Computed values

tetragonal BaO2 (space group I4/mmm), +0.8% biaxial strain in the (100) plane by PBE0@PBE => calculated smallest valence-to-conduction band gap at the same k-point 4.668 eV
Sn2AuCu5 (space group No. 38) by PW91 => density of states N(E) averaged over approximately E_F ± 0.2 eV 0.258 states/eV per atom
MgNi2P (space group Pnma) by AM05 => density of states N(E) averaged over approximately E_F ± 0.4 eV 0.388 states/eV per atom
MoWS3Se (space group No. 156), (0001) biaxial strain, ε_∥ = +2.4%, ε_⊥ = 0 by GFN1-xTB (tight binding) (remark: doubtful: it relaxed to a cell whose proportions differ from the given one's by over 8%) => average electron effective mass 0.88 m_0
HfVO4 (space group P-421m), spins ferromagnetic by GGA-PBEsol => cell parameter a 4.662 Å, c 6.064 Å, density 7.394 g/cm³, average distance from each atom to its closest neighbor 1.935 Å
MoW3Se8 (space group No. 25) by r2SCAN+rVV10 => calculated band gap E_g 0.91 eV
BiScNa2Sb (space group No. 129), (001)-plane biaxial strain: +1.6% by GGA-PBEsol (remark: doubtful) => energy difference ΔE with respect to the unstrained lattice 4.185 meV per atom
RuFe7 (space group No. 187), pressurized to 4 GPa by rev-vdW-DF2 (remark: doubtful) => cell volume per atom 10.4 Å3/atom